Crystal; Symmetry; Method; Contrast of the reflectance between polarisations at 800 nm [points]
LiPd2Al4; Fd-3m; r2SCAN meta-GGA; 0